Computed values

1. aminated monoclinic HfO2(001), with 3.8 bridging NH2 and 3.8 bridging OH per nm², reaction N-H* + HfCl4 → N-HfCl3* + HCl at a full inhibitor layer of butanethiol (bound by BuSH + NH2* → C4H9S* + NH3; 3.8 per nm²), less one molecule per cell,, 1.06 nm² cell: r²SCAN+rVV10 (remark: not checked against measurements; an unconfirmed saddle; the slab has a lower form) transition-state energy (relative to the separated reactants) 0.14 eV, activation barrier (from the adsorbed state) 2.24 eV, shift of the transition-state energy by the inhibitor (inhibited less uninhibited surface, each at its best site) 1.09 eV
2. clean Ru(10-10), MoF6 adsorbed, in-plane cell area 0.92 nm²: transition-state theory on optB88-vdW//r²SCAN+rVV10 (remark: not checked against measurements; its electronic state is in doubt; r2SCAN+rVV10's magnetism here may be an artefact) Arrhenius activation energy of molecular desorption (250 °C) 2.74 eV, log10 of the rate constant of molecular desorption in s⁻¹ (150 °C) -15.0, log10 of the rate constant of molecular desorption in s⁻¹ (250 °C) -8.8, log10 of the rate constant of molecular desorption in s⁻¹ (350 °C) -4.6, log10 of the rate constant of molecular desorption in s⁻¹ (450 °C) -1.5
3. amorphous SiO2 with 4.1 OH/nm², reaction O-H* + Ru(tmm)(CO)3 → O-Ru(CO)3(tmm·H)* (Ru(tmm)(CO)3 = tricarbonyl(trimethylenemethane)ruthenium) at a full inhibitor layer of octylphosphonic acid (bound by OctPO3H2 + OH* → PC8H18O3* + H2O; 4.1 per nm²), less one molecule per cell,, 1.45 nm² slab cell, gas phase at 10 Pa: transition-state theory on ωB97M-V//r²SCAN+rVV10 (remark: not checked against measurements; an unconfirmed saddle; one patch of a glass that a learned potential made; the reference layer relaxed to a lower form; the slab has a lower form; with estimated vibrations) log10 of the rate constant of the reaction from the adsorbed state in s⁻¹ (250 °C) -6.5
4. clean W(110), reaction [C4H9S]* + Mo(C6H6)2 → [C4H9S]Mo(C6H6)* + C6H6 at a full inhibitor layer of butanethiol (bound by BuSH → C4H9S* + ½ H2; 6.1 per nm²), less one molecule per cell,, in-plane cell area 1.48 nm²: r²SCAN+rVV10 (remark: not checked against measurements; a spectator ligand has slipped on or left its metal; a structure isn't fully relaxed; the reference layer relaxed to a lower form) reaction energy (from the separated reactants to the adsorbed products) 0.82 eV
5. clean TiN (100) facet, reaction RuO4 → RuO3* + O* at a full inhibitor layer of 2,2,6,6-tetramethyl-3,5-heptanedione (enol) (bound by Hthd → C11H19O2* + ½ H2; 1.7 per nm²), 1.78 nm² slab cell, gas phase at 10 Pa: transition-state theory on r²SCAN+rVV10 (remark: not checked against measurements; from a constrained structure, not a true saddle; its electronic state is in doubt; no saddle was found; with estimated vibrations) log10 of the reaction probability per collision (250 °C) 0.0
6. a-Si3N4 with 4.3 NH2/nm² and 4.3 NH/nm², reaction N-H* + Ru(EtCp)2 → N-Ru(EtCp)* + EtCpH (Ru(EtCp)2 = bis(ethylcyclopentadienyl)ruthenium) at a full inhibitor layer of octylphosphonic acid (bound by OctPO3H2 + NH2* → PC8H18O3* + NH3; 4.3 per nm²), in-plane cell area 1.16 nm²: r²SCAN+rVV10 (remark: not checked against measurements; from a constrained structure, not a true saddle; its edge-sharing tetrahedra may be unusually reactive; one patch of a glass that a learned potential made; other bonds change too; the slab has a lower form) transition-state energy (relative to the separated reactants) 7.47 eV, activation barrier (from the adsorbed state) 8.09 eV, shift of the transition-state energy by the inhibitor (inhibited less uninhibited surface, each at its best site) 5.86 eV
7. Si(100)-(2×1), with one NH2 and one H on each dimer, and every NH2 on the same side of the row, reaction MoOCl4 → MoCl4* + O*, 1.18 nm² cell: r²SCAN+rVV10 O-Si distance at the transition state (a bond that the reaction forms, shorter of two) 1.85 Å, O-Si distance at the transition state (a bond that the reaction forms, longer of two) 2.96 Å, Si-Si distance at the transition state (a bond that the reaction breaks) 2.83 Å, lower bound on the transition state's imaginary frequency 77 cm-1, zero-point correction to the transition-state energy (relative to the separated reactants) -0.02 eV
8. native cobalt oxide, modelled as wurtzite CoO(0001) with 5.7 bridging OH/nm², reaction Hf(NO3)4 → Hf(NO3)3* + NO3*, 1.40 nm² slab cell, gas phase at 10 Pa: transition-state theory on HSE06-D3(BJ)//r²SCAN+rVV10 (remark: r2SCAN+rVV10 missed its lab check on sticking probabilities; a lower path may exist) log10 of the reverse rate constant in s⁻¹ (250 °C) -1.5
9. clean Cu(111), bis(ethylcyclopentadienyl)ruthenium adsorbed on a full inhibitor layer of p-toluidine (bound by toluidine → C7H8N* + ½ H2; 4.0 per nm²), 1.48 nm² slab cell, gas phase at 10 Pa: transition-state theory on optB88-vdW//r²SCAN+rVV10 (remark: not checked against measurements; with estimated vibrations) log10 of the equilibrium fractional coverage by the intact molecule, ignoring reactions (250 °C) -7.3
10. monoclinic ZrO2(-111), hydroxylated (4.5 bridging OH per nm²), reaction Ru(C6H6)(chd) → Ru(C6H6)* + chd (Ru(C6H6)(chd) = (benzene)(1,3-cyclohexadiene)ruthenium), in-plane cell area 1.33 nm²: r²SCAN+rVV10 length of the new Ru-O bond in the product 2.17 Å
11. bare Mo(110), triisobutylaluminium adsorbed on a full inhibitor layer of aniline (bound by aniline → C6H6N* + ½ H2; 2.6 per nm²), 1.54 nm² cell, gas at 10 Pa: transition-state theory on r²SCAN+rVV10 (remark: not checked against measurements; with estimated vibrations) log10 of the equilibrium fractional coverage by the intact molecule, ignoring reactions (250 °C) -5.3
12. amorphous Al2O3 with 7.2 OH/nm², MoCl5 adsorbed on a full inhibitor layer of FC6H4NH2 (bound by FC6H4NH2 + OH* → C6H5NF* + H2O; 3.6 per nm²), 1.11 nm² slab cell, gas phase at 10 Pa: transition-state theory on rev-vdW-DF2//r²SCAN+rVV10 (remark: not checked against measurements; one patch of a glass that a learned potential made; the adsorbed precursor is ionized, so this holds only at about one per cell; the slab has a lower form; with estimated vibrations) log10 of the equilibrium fractional coverage by the intact molecule, ignoring reactions (400 °C) -8.7
13. clean Co(0001), bis(cyclopentadienyl)dimethylhafnium adsorbed, in-plane cell area 0.84 nm²: transition-state theory on rev-vdW-DF2//r²SCAN+rVV10 (remark: this method missed its lab check on desorption) Arrhenius activation energy of molecular desorption (250 °C) 0.98 eV, log10 of the rate constant of molecular desorption in s⁻¹ (150 °C) 6.9, log10 of the rate constant of molecular desorption in s⁻¹ (250 °C) 9.2, log10 of the rate constant of molecular desorption in s⁻¹ (350 °C) 10.6, log10 of the rate constant of molecular desorption in s⁻¹ (450 °C) 11.7
14. Si0.5Ge0.5(100) carrying OH on the Si and H on the Ge of each dimer, alternately on either side of the row, MoO2Cl2 adsorbed on a full inhibitor layer of (dimethylamino)trimethylsilane (bound by SiMe3(NMe2) + H* → SiC3H9* + C2H7N; 3.3 per nm²), 1.22 nm² slab cell, gas phase at 10 Pa: transition-state theory on rev-vdW-DF2//r²SCAN+rVV10 (remark: not checked against measurements; one random arrangement of the alloy; with estimated vibrations) log10 of the equilibrium fractional coverage by the intact molecule, ignoring reactions (400 °C) -10.6
15. Ge(100)-(2×1), with one H on each dimer atom versus amorphous SiO2 with 4.1 OH per nm², initial uptake of tricarbonyl(trimethylenemethane)ruthenium with no inhibitor, precursor at 10 Pa: transition-state theory on HSE06-D3(BJ)//r²SCAN+rVV10 (no better than guessing on published processes) (remark: r2SCAN+rVV10 missed its lab check on sticking probabilities; first steps on ideal surfaces, not a film's selectivity; one patch of a glass that a learned potential made; the reference surface relaxed to a lower form; the slab has a lower form; this approach missed its lab check on selectivity) log10 of the uptake rate on H-terminated Ge over that on SiO2 (150 °C) -9.2